First-principles data

r2SCAN run on O_i near the HfO2/GaN(0001) interface, 0.3 Å into the GaN from interface 1, the Ga face, (0001), of GaN against HfO2, bonded to 1 Ga + 1 N at charge 0, bonded to 1 Ga + 2 Hf at charge -2 (remark: one site in one model; shallow levels aren't counted; the defect moves or rebonds away from this site; its depth differs with its charge) finished: energetically favoured charge state with E_F at the top of the GaN valence band = 0.00 e, equilibrium charge state with E_F at the conduction band edge of GaN = -2 e
r2SCAN run on an N vacancy with added H near the interface of Al2SiO5 on GaN(0001), 0.8 Å into the GaN from interface 2, the N face, (000-1), of GaN against Al2SiO5 (remark: one site in one model; shallow levels aren't counted; the passivant doesn't stay bonded at the defect; includes a wider rearrangement of the stack; its depth differs with its charge) finished: energetically favoured charge state with E_F at the top of the GaN valence band = 4 e, equilibrium charge state with E_F at the conduction band edge of GaN = 0.00 e
TASK run on N dangling bond (backed by three Ga) near the interface of Si3N4 on GaN(1-100), within GaN, 1.1 Å from interface no. 2 (remark: one site in one model; shallow levels aren't counted) finished: energetically favoured charge state with E_F at the top of the GaN valence band = 0.00 e, equilibrium charge state with E_F at the conduction band edge of GaN = -1 e
TASK run on oxygen vacancy with an added hydrogen atom near the interface of Al2O3 deposited on GaN(0001), GaN(0001)/a-Al2O3, Ga face, interface 1, distance 1.1 Å into a-Al2O3 (remark: one site in one model; shallow levels aren't counted; the passivant doesn't stay bonded at the defect; includes a wider rearrangement of the stack; its depth differs with its charge) finished: energetically favoured charge state with E_F at the top of the GaN valence band = 3 e, equilibrium charge state with E_F at the conduction band edge of GaN = -1 e
r2SCAN run on V_N–F complex near the SiO2/polar GaN interface, interface 2 (SiO2 on N-polar GaN(000-1)), 5.9 Å into the GaN (remark: one site in one model; shallow levels aren't counted) finished: energetically favoured charge state with E_F at the top of the GaN valence band = 2 e, equilibrium charge state with E_F at the conduction band edge of GaN = 0.00 e
TASK run on interstitial H near the pseudomorphic Al0.5Ga0.5N/GaN(0001) interface, depth 2.7 Å in GaN from interface 1 between Ga-face (0001) GaN and Al0.5Ga0.5N, coordinated by 1 N at q = +1, by 3 Ga at q = -1 (remark: one site in one model; shallow levels aren't counted; its depth differs with its charge) finished: energetically favoured charge state with E_F at the top of the GaN valence band = 1 e, equilibrium charge state with E_F at the conduction band edge of GaN = -1 e
r2SCAN run on a Ga vacancy near the interface of pseudomorphic Al0.25Ga0.75N on GaN(0001), 3.5 Å into the Al0.25Ga0.75N from interface 2, the N face, (000-1), of GaN against Al0.25Ga0.75N, at a site bonded to 4 N (remark: one site in one model; shallow levels aren't counted) finished: energetically favoured charge state with E_F at the top of the GaN valence band = 0.00 e, equilibrium charge state with E_F at the conduction band edge of GaN = -3 e